Relaxed structures from a DFT study of interstitial Zn near the interface of amorphous Al2O3 on amorphous InGa3Zn2O8

They can include metastable forms and reference structures, such as a clean host or a free molecule. Learned potentials proposed many of the starting structures, and made any amorphous part.

A periodic cell (Al52Ga30In10O158Zn21, charge +2), relaxed in r2SCAN:
271
Lattice="11 0 0 0 11 0 0 0 25.3497" pbc="T T T"
Ga 8.334 3.836 0.211
O 7.806 9.357 0.214
O 0.268 9.882 0.285
In 2.522 3.868 0.361
Zn 7.324 0.257 0.619
Zn 3.619 0.654 0.649
O 5.602 7.173 0.797
Ga 9.539 9.1 0.896
Ga 5.532 5.212 0.959
Ga 3.375 7.28 1.02
O 5.786 3.188 1.204
O 3.662 5.419 1.173
O 8.858 5.429 1.171
In 10.889 6.159 1.201
O 1.461 7.673 1.235
O 2.979 2.282 1.643
O 8.993 2.824 1.639
O 0.351 0.984 1.735
Zn 10.938 2.87 1.671
O 3.28 10.127 1.762
Zn 1.445 9.656 1.874
O 8.939 10.499 2.145
O 6.243 0.382 2.234
O 9.822 7.777 2.298
O 0.625 4.504 2.432
Ga 6.086 2.14 2.638
Zn 8.226 6.478 2.702
O 5.961 5.494 2.823
O 3.844 7.792 2.8
Ga 10.265 0.334 3.074
O 7.189 8.027 3.135
Zn 8.658 3.842 3.189
Ga 5.559 7.284 3.293
Ga 2.87 1.986 3.407
Ga 3.823 9.883 3.478
In 7.253 10.037 3.503
O 0.361 9.806 3.569
O 4.65 2.56 3.862
O 7.325 2.562 3.942
Zn 4.674 4.607 3.896
Ga 10.61 8.098 3.928
Ga 1.18 4.818 4.144
O 2.817 0.362 4.171
O 0.828 6.724 4.173
O 10.074 1.739 4.309
O 8.7 5.361 4.29
Zn 2.733 7.15 4.364
O 5.377 9.806 4.438
O 1.809 2.942 4.561
O 3.018 5.215 4.723
O 8.584 10.739 4.968
O 2.924 8.926 5.064
Zn 1.545 10.295 5.103
Ga 8.315 1.6 5.205
O 5.12 7.248 5.162
Zn 0.376 2.138 5.581
Ga 5.461 2.506 5.573
O 5.793 4.329 5.62
O 9.903 8.094 5.601
O 0.537 4.62 5.972
Ga 4.591 8.882 5.995
O 6.617 1.192 6.072
In 7.671 5.156 6.096
Zn 10.808 6.514 6.388
O 8.596 2.956 6.514
Zn 4.776 5.955 6.466
In 2.511 3.938 6.601
In 9.11 9.669 6.723
O 0.529 10.35 6.686
O 4.042 2.462 6.777
O 4.503 10.467 7.038
Zn 10.152 3.951 7.169
O 7.085 9.223 7.247
Ga 6.286 10.864 7.329
O 1.084 2.349 7.418
O 9.259 5.689 7.35
O 1.352 7.105 7.428
O 6.361 6.056 7.649
Zn 1.693 0.482 7.788
O 3.676 5.155 7.817
O 4.231 8.068 7.832
Ga 0.841 8.779 7.779
O 8.912 0.333 8.1
Ga 4.482 1.959 8.487
In 8.021 2.266 8.544
O 10.116 8.877 8.485
O 6.155 1.181 8.697
Zn 2.879 6.759 8.74
In 6.205 7.873 8.813
O 2.033 9.634 8.837
Ga 3.906 9.801 8.759
O 3.238 0.76 8.996
Ga 5.484 4.875 8.991
O 9.85 3.362 9.077
O 7.178 4.075 9.16
Zn 8.657 5.368 9.233
Ga 0.506 2.654 9.299
O 4.569 3.329 9.693
O 5.534 9.716 9.694
O 0.286 0.879 9.818
O 1.706 3.938 9.803
Ga 9.615 10.983 9.801
O 7.85 7.259 9.928
O 4.918 6.348 9.988
Ga 9.557 7.959 9.977
O 10.125 6.259 10.305
Zn 1.96 0.068 10.434
O 8.269 1.148 10.538
Zn 6.308 0.285 10.577
O 2.092 6.953 10.587
Ga 3.152 3.349 10.867
O 9.779 9.535 11.008
In 0.764 5.388 11.16
O 3.06 9.771 11.269
O 2.481 1.759 11.528
In 9.162 2.582 11.813
Zn 7.895 6.323 11.795
Ga 4.503 6.382 11.796
Ga 2.223 8.286 11.894
O 0.003 3.524 11.992
O 3.572 4.703 12.05
O 5.329 1.043 12.054
O 8.227 4.466 12.146
O 6.138 6.936 12.415
Zn 3.737 0.101 12.543
O 10.313 1.032 12.85
Ga 1.099 1.504 12.796
O 8.539 7.878 12.944
Ga 9.889 9.152 12.877
O 3.53 7.487 12.966
O 0.651 8.345 12.971
O 0.656 5.656 13.253
Ga 6.187 1.874 13.42
O 2.006 0.007 13.465
O 8.034 2.101 13.643
Ga 6.781 8.272 13.561
O 6.006 3.689 13.652
Al 0.177 4.075 13.842
Zn 4.128 4.145 13.784
Al 7.83 4.113 13.844
O 6.589 10.068 13.772
O 1.382 2.786 14.01
Al 0.723 7.071 14.257
O 9.74 10.027 14.478
Ga 9.472 0.931 14.632
O 9.548 4.008 14.568
O 7.522 5.633 14.783
Al 3.777 7.521 14.822
O 4.233 5.724 15.008
O 5.528 1.374 15.119
O 5.803 7.635 15.092
O 3.437 9.323 15.078
Al 2.061 10.474 15.132
O 2.121 6.831 15.241
O 10.367 7.289 15.325
Al 6.501 10.861 15.322
O 3.325 3.449 15.504
Al 5.903 5.814 15.629
Al 8.805 6.51 15.732
Al 1.528 2.526 15.8
O 0.853 4.317 15.806
Al 2.556 5.158 15.844
O 8.09 0.386 15.924
O 10.59 1.916 15.887
O 2.348 0.965 16.017
Al 10.007 8.997 15.989
O 0.747 9.653 16.029
O 8.31 8.229 16.084
Al 4.829 2.718 16.17
Al 9.867 3.579 16.372
O 5.872 4.142 16.466
O 5.792 9.817 16.524
Al 6.649 8.232 16.743
Al 4.128 9.37 16.734
O 8.169 2.886 16.949
O 9.057 5.194 16.92
O 4.104 7.654 16.999
O 6.751 6.389 17.177
Al 7.386 4.434 17.363
Al 8.05 1.23 17.487
O 2.651 5.315 17.59
O 2.981 10.217 17.642
O 4.397 1.969 17.663
O 1.644 2.592 17.745
Al 1.234 9.639 17.762
Al 2.777 1.046 17.903
Al 2.948 6.983 18.148
O 10.273 9.134 18.071
O 10.425 3.49 18.182
O 1.492 7.975 18.237
O 6.621 0.637 18.334
Al 1.297 4.348 18.358
O 9.456 0.83 18.481
Al 0.02 1.817 18.515
O 6.946 8.557 18.468
O 1 0.231 18.563
O 0.226 5.743 18.596
Al 9.566 5.072 18.949
Al 7.347 6.853 18.935
Al 10.851 7.45 18.952
O 7.607 4.795 19.083
O 9.095 6.882 19.074
Al 5.224 1.578 19.212
Al 9.542 10.254 19.331
Al 6.47 10.084 19.378
O 3.49 0.957 19.665
O 4.823 9.362 19.661
O 3.555 6.803 19.776
O 6.053 2.93 20.131
O 1.991 4.247 20.071
O 6.062 6.462 20.101
O 0.568 1.909 20.232
O 8.051 10.087 20.229
Al 1.079 0.16 20.462
Al 6.243 4.717 20.518
O 5.806 0.477 20.629
Al 4.997 7.844 20.649
O 2.203 9.754 20.592
O 9.877 4.707 20.674
O 0.274 7.511 20.678
Al 3.877 10.494 20.667
Al 3.034 5.505 20.829
O 10.538 10.318 20.753
Al 1.396 3.034 21.24
O 4.467 4.62 21.407
Al 6.666 1.833 21.472
Al 0.128 5.839 21.531
Al 1.816 8.156 21.529
O 6.325 8.594 21.656
O 1.881 6.25 21.932
O 3.671 8.179 21.9
Al 7.7 9.57 21.89
O 8.342 2.34 21.977
O 7.271 4.879 22.032
Al 8.959 4.211 22.14
O 2.773 2.44 22.246
O 1.086 0.408 22.267
O 0.503 3.975 22.398
O 4.004 10.929 22.486
Al 4.22 3.377 22.642
Al 10.715 10.171 22.574
O 9.188 9.05 22.714
O 5.71 2.443 22.844
O 9.866 6.025 22.775
O 7.203 0.083 22.875
Al 2.562 0.814 23.032
O 0.903 8.828 23.042
Al 6.637 5.752 23.444
Al 8.532 1.349 23.465
O 5.066 6.388 23.52
Al 9.3 7.464 23.535
Al 4.249 7.896 23.508
Al 5.467 10.773 23.506
O 10.035 0.469 23.881
O 9.32 3.76 23.946
Al 0.079 3.961 24.064
O 7.64 7.092 24.053
O 5.407 9.13 24.18
O 4.107 3.455 24.41
O 2.165 0.542 24.695
O 2.918 7.987 24.674
Al 5.772 2.605 24.752
O 6.671 4.55 24.814
Al 1.097 8.371 24.781
O 5.246 0.828 24.927
O 7.593 1.931 24.875
O 0.949 5.15 25.027
O 10.307 7.696 24.988
O 0.579 2.596 25.081
Al 6.606 8.157 25.065
Al 0.445 0.741 25.212

A periodic cell (Al52Ga30In10O158Zn21), relaxed in r2SCAN:
271
Lattice="11 0 0 0 11 0 0 0 25.3497" pbc="T T T"
Ga 8.352 3.91 0.226
O 7.853 9.373 0.186
O 0.274 9.893 0.271
In 2.523 3.916 0.369
Zn 3.609 0.636 0.632
Zn 7.485 0.295 0.672
O 5.611 7.198 0.75
Ga 9.567 9.078 0.904
Ga 5.541 5.228 0.958
Ga 3.414 7.344 0.993
O 3.68 5.469 1.14
O 8.908 5.483 1.148
O 5.817 3.199 1.198
In 10.946 6.188 1.213
O 1.494 7.709 1.184
O 3.029 2.292 1.566
O 8.992 2.848 1.607
O 3.31 10.025 1.628
O 0.362 0.978 1.722
Zn 10.943 2.865 1.665
Zn 1.445 9.69 1.892
O 8.96 10.515 2.115
O 6.305 0.383 2.216
O 0.723 4.496 2.323
O 9.86 7.79 2.309
Ga 6.139 2.142 2.627
O 6.002 5.508 2.797
Zn 8.289 6.418 2.769
O 3.902 7.804 2.777
Ga 10.274 0.334 3.083
O 7.255 8.024 3.081
Ga 2.96 2.016 3.338
Zn 8.781 3.705 3.29
Ga 5.619 7.301 3.27
Ga 3.854 9.846 3.374
In 7.308 10.031 3.517
O 0.383 9.819 3.593
O 4.712 2.576 3.842
Zn 4.767 4.622 3.945
O 0.934 6.744 3.933
O 2.881 0.338 3.967
O 7.348 2.513 3.966
Ga 10.673 8.083 3.956
Ga 1.255 4.842 4.056
O 10.024 1.868 4.16
O 8.724 5.275 4.329
Zn 2.783 7.167 4.348
O 1.855 3.001 4.408
O 5.41 9.771 4.356
O 3.095 5.245 4.719
O 2.94 8.961 5.018
O 8.703 10.715 4.962
O 5.17 7.237 5.115
Ga 8.364 1.559 5.227
Zn 0.642 1.735 5.242
Zn 1.603 10.399 5.163
Ga 5.483 2.465 5.578
O 5.866 4.28 5.646
O 9.894 7.946 5.592
O 0.582 4.719 5.823
Ga 4.621 8.873 5.916
O 6.644 1.133 6.061
In 7.757 5.058 6.191
Zn 4.831 5.957 6.44
Zn 10.797 6.449 6.519
O 8.635 2.855 6.582
In 2.459 3.979 6.591
O 3.999 2.459 6.711
In 9.257 9.629 6.762
O 0.509 10.075 6.793
Zn 10.341 3.691 6.951
O 4.563 10.443 6.968
Zn 1.572 0.805 7.295
O 7.182 9.202 7.255
Ga 6.34 10.818 7.352
O 9.402 5.385 7.456
O 1.38 6.961 7.547
O 6.422 6.045 7.612
O 0.924 2.734 7.706
O 4.287 8.022 7.711
O 3.742 5.118 7.788
Ga 0.892 8.658 7.917
O 8.902 0.278 8.194
Ga 4.355 1.88 8.424
O 10.109 8.671 8.508
In 7.976 2.207 8.599
Ga 3.866 9.747 8.616
O 3.002 0.688 8.723
O 6.061 1.151 8.681
Zn 2.96 6.737 8.771
In 6.234 7.845 8.769
Ga 5.443 4.823 8.936
O 7.118 4.032 9.127
O 2.132 9.291 9.063
Zn 8.77 5.176 9.335
Ga 0.421 2.725 9.527
O 9.646 3.228 9.586
O 4.487 3.25 9.642
O 5.463 9.686 9.633
Ga 9.549 0.001 9.931
O 4.896 6.32 9.926
O 7.822 7.167 9.949
O 0.203 0.905 10.004
O 1.67 4.019 9.965
Ga 9.509 7.89 10.023
Zn 1.894 10.974 10.249
O 10.161 6.235 10.402
Zn 6.216 0.24 10.582
O 8.117 1.052 10.631
O 2.328 6.918 10.772
Ga 3.148 3.349 10.887
O 9.724 9.485 11.042
In 0.827 5.449 11.266
O 3.014 9.88 11.364
O 2.451 1.754 11.5
In 9.116 2.63 11.731
Ga 4.308 6.455 11.713
Zn 7.724 6.308 11.784
Ga 2.226 8.39 11.975
O 5.285 1.09 12.062
O 10.986 3.533 12.07
O 3.587 4.697 12.067
O 8.169 4.489 12.17
O 5.988 6.998 12.363
Zn 3.624 0.267 12.538
Ga 1.025 1.544 12.745
O 10.242 1.065 12.841
Ga 9.819 9.107 12.898
O 8.452 7.848 12.977
O 0.607 8.331 12.993
O 3.478 7.534 13.063
O 0.703 5.645 13.346
Ga 6.173 1.889 13.419
O 1.914 0.063 13.502
Ga 6.683 8.282 13.527
O 8.012 2.139 13.654
O 5.987 3.698 13.716
Zn 4.127 4.188 13.796
O 6.563 10.08 13.775
Al 0.157 4.059 13.855
Al 7.817 4.109 13.863
O 1.359 2.77 14.034
Al 0.729 7.088 14.301
O 9.711 10.029 14.479
Ga 9.447 0.952 14.604
O 9.536 4.043 14.599
O 7.495 5.632 14.805
Al 3.751 7.544 14.877
O 5.511 1.383 15.129
O 4.203 5.74 15.053
O 5.782 7.644 15.106
O 3.399 9.354 15.123
Al 2.024 10.504 15.139
O 2.097 6.855 15.33
O 10.348 7.305 15.335
Al 6.48 10.872 15.319
O 3.308 3.457 15.517
Al 5.881 5.82 15.644
Al 8.787 6.521 15.726
Al 1.512 2.525 15.81
O 8.072 0.399 15.919
O 10.564 1.923 15.901
O 0.842 4.309 15.867
Al 2.541 5.159 15.866
Al 9.982 9.014 15.988
O 0.718 9.675 16.047
O 2.338 0.972 16.053
O 8.297 8.235 16.111
Al 4.816 2.728 16.171
Al 9.86 3.595 16.383
O 5.848 4.154 16.498
O 5.778 9.833 16.531
Al 6.629 8.243 16.745
Al 4.11 9.405 16.761
O 9.041 5.215 16.934
O 8.155 2.903 16.956
O 4.098 7.684 17.018
O 6.728 6.401 17.192
Al 7.373 4.45 17.368
Al 8.039 1.243 17.478
O 2.651 5.321 17.613
O 4.387 1.979 17.671
O 2.965 10.232 17.686
O 1.63 2.598 17.767
Al 1.219 9.654 17.774
Al 2.765 1.062 17.919
Al 2.932 6.997 18.147
O 10.261 9.145 18.09
O 10.408 3.504 18.194
O 1.479 7.988 18.243
O 6.614 0.648 18.333
Al 1.276 4.361 18.347
O 9.442 0.849 18.481
Al 0.006 1.834 18.519
O 6.931 8.57 18.473
O 0.976 0.244 18.573
O 0.21 5.762 18.586
Al 9.551 5.09 18.949
Al 7.335 6.868 18.937
Al 10.836 7.466 18.956
O 7.6 4.807 19.088
O 9.081 6.898 19.09
Al 5.22 1.588 19.215
Al 9.54 10.278 19.334
Al 6.462 10.095 19.385
O 4.808 9.38 19.645
O 3.477 0.976 19.68
O 3.546 6.819 19.773
O 6.058 2.934 20.128
O 1.971 4.267 20.07
O 6.048 6.468 20.095
O 0.554 1.927 20.237
O 8.049 10.112 20.224
Al 1.072 0.179 20.463
Al 6.238 4.723 20.518
O 5.799 0.486 20.622
Al 4.991 7.857 20.632
O 2.189 9.766 20.584
O 9.874 4.721 20.668
O 0.272 7.52 20.678
Al 3.864 10.499 20.667
Al 3.03 5.515 20.82
O 10.53 10.341 20.759
Al 1.392 3.048 21.241
O 4.46 4.619 21.382
Al 6.669 1.833 21.474
Al 0.129 5.846 21.531
Al 1.814 8.171 21.527
O 6.333 8.614 21.61
O 1.886 6.266 21.927
O 3.675 8.214 21.88
Al 7.701 9.587 21.884
O 8.347 2.358 21.966
O 7.272 4.892 22.025
Al 8.96 4.23 22.139
O 2.773 2.466 22.248
O 1.091 0.43 22.258
O 0.492 3.992 22.39
O 4.004 10.945 22.476
Al 4.226 3.4 22.646
Al 10.714 10.191 22.577
O 9.188 9.065 22.704
O 7.2 0.111 22.845
O 5.715 2.463 22.836
O 9.858 6.043 22.76
Al 2.566 0.836 23.027
O 0.905 8.85 23.03
Al 6.645 5.773 23.437
O 5.074 6.402 23.444
Al 8.534 1.373 23.46
Al 9.311 7.483 23.534
Al 4.275 7.918 23.48
Al 5.469 10.805 23.507
O 10.033 0.482 23.865
O 9.315 3.778 23.939
O 7.645 7.119 24.032
Al 0.079 3.97 24.063
O 5.441 9.149 24.145
O 4.123 3.5 24.405
O 2.942 8.007 24.627
O 2.154 0.544 24.675
Al 5.773 2.608 24.761
O 6.688 4.587 24.813
Al 1.122 8.395 24.773
O 5.21 0.86 24.899
O 7.593 1.925 24.865
O 0.96 5.175 24.982
O 10.329 7.706 24.972
O 0.568 2.599 25.063
Al 6.636 8.194 25.059
Al 0.448 0.748 25.21

A periodic cell (Al52Ga30In10O158Zn21, charge +2), relaxed in r2SCAN:
271
Lattice="11 0 0 0 11 0 0 0 25.3497" pbc="T T T"
O 7.841 9.382 0.222
O 0.245 9.907 0.246
Ga 8.349 3.832 0.253
In 2.521 3.921 0.413
Zn 7.48 0.303 0.697
Zn 3.606 0.723 0.66
O 5.791 7.19 0.946
Ga 9.557 9.095 0.902
Ga 5.564 5.233 0.968
Ga 3.257 7.316 1.045
O 5.779 3.175 1.217
O 3.696 5.492 1.156
In 10.902 6.17 1.221
O 1.411 7.735 1.234
O 8.9 5.384 1.29
O 9.009 2.781 1.65
O 0.372 0.968 1.72
O 2.952 2.318 1.679
Zn 10.959 2.865 1.66
O 3.294 10.156 1.724
Zn 1.433 9.878 1.83
O 6.285 0.353 2.234
O 8.964 10.528 2.151
O 9.819 7.789 2.299
O 0.75 4.476 2.351
Ga 6.067 2.105 2.638
O 6.021 5.447 2.834
Zn 8.253 6.404 2.819
O 3.856 7.835 2.755
Ga 10.262 0.413 3.101
Ga 5.591 7.271 3.146
Zn 8.738 3.701 3.29
O 7.257 7.956 3.306
Ga 3.829 9.865 3.441
Ga 2.821 2.005 3.451
In 7.284 9.984 3.505
O 0.397 9.899 3.564
Ga 10.76 8.168 3.837
O 4.641 2.519 3.869
Zn 4.777 4.56 3.935
O 7.293 2.508 3.97
O 0.891 6.703 3.983
O 2.864 0.351 4.147
Ga 1.295 4.772 4.08
O 10.012 1.851 4.264
Zn 2.802 7.118 4.356
O 5.383 9.792 4.412
O 8.74 5.218 4.486
O 1.74 2.912 4.61
O 3.085 5.164 4.693
O 8.643 10.674 4.973
O 5.013 7.209 5.05
O 2.89 8.915 5.06
Zn 1.582 10.381 5.122
Ga 8.309 1.508 5.19
O 9.963 8.024 5.475
Ga 5.433 2.381 5.572
Zn 10.138 6.108 5.608
O 5.832 4.196 5.68
Zn 10.772 2.809 5.847
O 0.489 4.678 5.852
Ga 4.583 8.837 5.938
O 6.653 1.132 6.123
In 7.706 4.733 6.43
Zn 4.829 5.911 6.372
O 8.812 2.766 6.532
In 2.478 3.821 6.531
In 9.181 9.552 6.705
O 0.556 10.235 6.699
O 4.016 2.347 6.764
O 4.544 10.404 7.014
O 7.16 9.143 7.278
Ga 6.319 10.76 7.347
O 0.974 2.416 7.468
O 9.309 5.597 7.465
O 6.358 6.05 7.6
O 1.516 6.955 7.571
O 3.725 5.047 7.727
Ga 0.939 8.675 7.718
Zn 1.532 0.532 7.788
O 4.28 8.019 7.787
Zn 0.032 5.978 8.097
O 8.981 0.165 8.16
O 10.176 8.546 8.34
Ga 4.484 1.854 8.468
In 8.087 2.088 8.497
O 6.156 1.073 8.714
O 7.108 3.93 8.701
Ga 3.9 9.739 8.709
Ga 5.403 4.782 8.835
Zn 3.092 6.702 8.781
In 6.26 7.791 8.803
O 3.184 0.684 8.921
O 2.045 9.503 8.881
Ga 0.37 2.721 9.241
Zn 8.644 5.098 9.333
O 9.634 3.239 9.543
O 4.556 3.249 9.667
O 5.523 9.611 9.69
O 0.273 0.881 9.777
O 1.645 3.951 9.784
O 4.93 6.239 9.925
O 7.946 7.019 9.924
Ga 9.597 7.842 9.926
Ga 9.617 10.96 9.902
O 10.474 6.197 10.031
Zn 1.947 0.044 10.384
Zn 6.292 0.191 10.598
O 8.213 1.019 10.591
O 2.366 6.907 10.736
Ga 3.121 3.3 10.807
O 9.817 9.412 10.952
In 0.937 5.359 11.286
O 3.051 9.805 11.302
O 2.455 1.737 11.503
In 9.191 2.61 11.706
Ga 4.284 6.427 11.699
Zn 7.691 6.322 11.826
O 5.305 1.054 12.027
O 3.455 4.671 12.021
Ga 2.221 8.36 11.98
O 0.028 3.553 12.069
O 8.204 4.495 12.07
O 5.963 7.032 12.312
Zn 3.696 0.167 12.549
O 10.288 1.031 12.78
Ga 1.069 1.527 12.775
O 8.429 7.888 12.901
Ga 9.831 9.101 12.864
O 0.606 8.324 12.972
O 3.463 7.5 13.055
O 0.674 5.665 13.323
Ga 6.178 1.894 13.377
O 1.965 0.02 13.468
Ga 6.66 8.303 13.509
O 8.028 2.137 13.579
O 5.989 3.715 13.593
O 6.534 10.097 13.745
Al 7.83 4.117 13.791
Zn 4.109 4.168 13.754
Al 0.176 4.07 13.885
O 1.381 2.767 14.026
Al 0.722 7.091 14.305
O 9.707 10.032 14.436
Ga 9.444 0.948 14.574
O 9.524 4.028 14.558
O 7.499 5.649 14.727
Al 3.75 7.53 14.876
O 4.206 5.724 15.012
O 5.517 1.404 15.088
O 5.772 7.643 15.073
O 3.4 9.341 15.101
Al 2.029 10.492 15.132
O 2.095 6.844 15.318
O 10.326 7.31 15.311
Al 6.471 10.882 15.3
O 3.311 3.454 15.5
Al 5.889 5.812 15.599
Al 8.764 6.523 15.719
Al 1.514 2.522 15.808
O 0.836 4.311 15.808
O 8.069 0.401 15.89
O 10.556 1.921 15.85
Al 2.545 5.151 15.855
O 2.335 0.966 16.034
Al 9.968 9.02 15.97
O 0.708 9.674 16.024
O 8.281 8.249 16.073
Al 4.813 2.724 16.159
Al 9.835 3.578 16.364
O 5.865 4.146 16.438
O 5.769 9.836 16.505
Al 6.62 8.245 16.724
Al 4.105 9.396 16.744
O 8.149 2.887 16.947
O 9.03 5.199 16.899
O 4.096 7.672 16.996
O 6.74 6.398 17.146
Al 7.367 4.437 17.355
Al 8.041 1.228 17.467
O 2.643 5.313 17.602
O 4.388 1.976 17.657
O 2.959 10.222 17.668
O 1.624 2.596 17.75
Al 1.205 9.649 17.76
Al 2.762 1.053 17.914
Al 2.931 6.992 18.142
O 10.256 9.145 18.075
O 10.4 3.491 18.176
O 1.472 7.981 18.222
O 6.612 0.645 18.325
Al 1.286 4.352 18.367
O 9.44 0.833 18.476
Al 0.001 1.826 18.533
O 6.92 8.567 18.45
O 0.983 0.24 18.571
O 0.209 5.745 18.595
Al 9.545 5.078 18.945
Al 7.329 6.863 18.917
Al 10.835 7.457 18.943
O 7.586 4.811 19.072
O 9.078 6.89 19.057
Al 5.216 1.598 19.211
Al 9.53 10.261 19.338
Al 6.463 10.098 19.367
O 3.48 0.975 19.67
O 4.824 9.377 19.681
O 3.534 6.822 19.773
O 6.027 2.957 20.137
O 1.985 4.254 20.078
O 6.046 6.478 20.089
O 0.562 1.919 20.242
O 8.035 10.079 20.231
Al 1.081 0.167 20.468
Al 6.229 4.741 20.532
O 5.8 0.503 20.625
O 2.212 9.761 20.607
O 9.855 4.717 20.669
O 0.265 7.525 20.666
Al 4.988 7.855 20.659
Al 3.882 10.52 20.678
Al 3.02 5.523 20.831
O 10.532 10.337 20.755
Al 1.39 3.043 21.254
O 4.457 4.666 21.441
Al 6.64 1.863 21.483
Al 0.111 5.851 21.515
Al 1.812 8.16 21.534
O 6.313 8.58 21.687
O 1.859 6.257 21.929
O 3.672 8.147 21.925
Al 7.68 9.573 21.899
O 8.321 2.364 21.991
O 7.258 4.907 22.046
Al 8.953 4.242 22.158
O 1.092 0.418 22.271
O 2.773 2.46 22.259
O 0.477 3.984 22.394
O 4.01 10.929 22.498
Al 10.707 10.184 22.571
Al 4.207 3.414 22.675
O 9.18 9.067 22.711
O 9.852 6.044 22.755
O 7.182 0.088 22.88
O 5.702 2.485 22.859
Al 2.57 0.827 23.04
O 0.891 8.837 23.036
Al 8.504 1.346 23.458
Al 6.65 5.764 23.482
Al 9.305 7.482 23.528
Al 4.258 7.905 23.54
Al 5.46 10.774 23.551
O 5.085 6.405 23.658
O 10.022 0.491 23.858
O 9.312 3.818 23.974
Al 0.078 3.99 24.068
O 7.658 7.106 24.066
O 5.415 9.13 24.227
O 4.098 3.488 24.441
O 2.153 0.565 24.698
O 2.906 8.009 24.682
Al 5.763 2.609 24.771
Al 1.078 8.394 24.78
O 5.207 0.863 24.922
O 7.597 1.931 24.885
O 6.7 4.561 24.852
O 0.959 5.182 25.016
O 10.308 7.693 24.983
O 0.556 2.613 25.071
Al 6.643 8.171 25.099
Al 0.426 0.77 25.173
